{"compound": "WMo3", "space_group": "Pm-3n", "method": "r2SCAN", "absolute ratio of negative- to positive-Grüneisen mode contributions to thermal expansion at 300 K, calculated with r²SCAN [%]": 0.00, "mean linear thermal expansion coefficient at 300 K within the full quasi-harmonic approximation (r2SCAN) [×10⁻⁶ K⁻¹]": 4.9, "r2SCAN thermal pressure coefficient in the high-temperature limit [MPa/K]": 4.18}
{"compound": "Zn3Zr3C(110) surface", "space_group": "Fd-3m", "method": "r2SCAN", "work function [eV]": 3.43}